CuMgKS₂ (P2/c), at a pressure of 3 GPa by HSE => calculated min. direct gap 3.298 eV
InScLuF₇ (Amm2) by HISS => calculated min. direct gap 5.859 eV
ScMgNO (P4/mmm), at a pressure of 12 GPa by HSE => calculated min. direct gap 1.923 eV
ZnAg₂O₄ (I4₁/a), at the lattice parameters of Ag₂CdO₄ by HSE => calculated min. direct gap 2.157 eV